DFT results

According to HSE06, LiAl7O2N6 (space group P2/m, no. 10) has a computed least direct gap of 5.29 eV.

According to r2SCAN+rVV10, CdIn4As4Se (space group R3m, no. 160) has a net moment of 0.0 μB per atom.

According to HSE06, Li4CdGe2TeSe6 (space group Cc, no. 9) has a computed least direct gap of 2.84 eV and a computed band gap with spin-orbit coupling of 2.58 eV.

At the r2SCAN level, the (011) Ho2Pt surface (space group Pnma, no. 62) shows a surface energy of 1.2 J/m².

At the r2SCAN+rVV10 level, the (010) Ga4As2S3 surface (space group Cmc21, no. 36) shows a surface energy of 0.6 J/m².

At the r2SCAN+rVV10 level, YCuTe2 (space group P3m1, no. 156) shows an energy of formation of -1.0 eV per atom.

According to PBEsol, the (312) V6NiGe surface (space group Pm-3, no. 200) has a surface energy of 2.7 J/m².

At the r2SCAN level, the (103) Pt3Sb surface (space group I4/mmm, no. 139) shows a surface energy of 1.0 J/m².

According to r2SCAN+U, the (010) alpha-copper nitrate surface has a surface energy of 0.1 J/m².

At the r2SCAN fit to orders level, Ba4Ru3O10 (space group Cmce, no. 64) (transition: Néel) shows a mean-field Néel temperature by the fit to orders of 243 K, a Curie-Weiss temperature by the fit to orders of -48 K and a magnon bandwidth by the fit to orders of 74 meV.

According to a search for hops corrected in HSE06 (with a learned potential, which alone relaxed some or all structures), alpha-AlF3 (space group R-3c) (ion: F, by: vacancy, directions: 3) has a migration barrier for F by vacancies in all three directions, by HSE06 of 0.62 eV.

At the r2SCAN level, Zn6CF16 (space group I-43m, no. 217) shows a net moment of 0.0 μB per atom.

According to r2SCAN, Sc2TaAlC2 (space group P63/mmc, no. 194) has an energy of formation of -0.7 eV per atom.

According to r2SCAN+rVV10, the (100) GdAgHg7Cd3Te4Se8 surface (space group P1, no. 1) has a surface energy of 0.3 J/m².

At the r2SCAN+rVV10 level, Bi3In4Te7 (space group R-3m, no. 166) shows a volume of 32 Å³ per atom.

At the r2SCAN level, the (112) Cu2CdGe3S8 surface (space group P-4, no. 81) (remark: may be polar) shows a surface energy of 0.5 J/m².

At the r2SCAN+rVV10 level, the (0001) NaAlSnP2 surface (space group R3m, no. 160) (remark: may be polar) shows a surface energy of 0.6 J/m².

At the r2SCAN level, ordered In1.75Ga0.25O3 (space group C2/c, no. 15) shows an energy of formation of -1.9 eV per atom.

According to r2SCAN, TaNbC2 (space group P63/mmc) (no spin) has an energy of formation of -0.6 eV per atom.

According to r2SCAN+rVV10, K2WO3 (space group Immm, no. 71) has a volume of 16 Å³ per atom.

Measurements on NiO (Fm-3m) find a density of 6.898 g/cm³ (bunsenite, 298 K) and a cohesive energy of 915 kJ/mol (heats of formation). At the r2SCAN level, bunsenite (nickel(II) oxide) shows a density of 6.88 g/cm³, an energy above competing phases of -60 meV/atom and a cohesive energy of 4.91 eV/atom.

At the HSE06+D3 level, Pr2SeS2 (space group Pnma, no. 62) (remark: 4f levels left out) shows a computed band gap of 1.1 eV.

According to r2SCAN, CuTaW3S8 (space group P63/mmc, no. 194) has a bulk modulus of 82 GPa.

At the r2SCAN level, Bi2WO6 (space group Aea2) shows a net moment of 0.0 μB per atom.